ωB97X-D3(BJ) predicts that the reactant complex of the gas-phase oxidative addition Ru(PhEt) + HI → RuH(PhEt)I (triplet; PhEt: ethylbenzene) has a sum of Hirshfeld charges on the atoms of the first reactant of -0.11 e and a sum of atomic spin populations over the first reactant of 1.88.

ωB97X-D3(BJ) gives the pre-reactive complex for WCl5 + cyclo-(NHSiH2NHSiH2) → W(NHSiH2NHSiH2Cl)Cl4 (gas phase) (doublet; second reactant: a molecular model of a silazane ring of two Si; surface modeled: silicon nitride) a sum of Hirshfeld charges on the atoms of the first reactant of -0.15 e and a sum of atomic spin populations over the first reactant of 0.98.